DFT results

r²SCAN with independent particles and HSE06's gap run on spinel CoGa2O4, gap: HSE06, wavelength: 589, thickness: 500 finished: α at λ = 589 nm = 0.00 per μm, maximum theoretical power conversion efficiency (PCE) of a solar absorber layer 500 nm thick = 0.0 %, independent-particle electronic dielectric constant = 3.59, Abbe's number = 41.0
r²SCAN+U with independent particles and HSE06's gap run on tetragonal Ba5Mn4O21Y8 (No. 87), gap: HSE06, wavelength: 589, thickness: 500 finished: α at λ = 589 nm = 0.00 per μm, maximum theoretical power conversion efficiency (PCE) of a solar absorber layer 500 nm thick = 0.4 %, independent-particle electronic dielectric constant = 3.99, Abbe's number = 34.2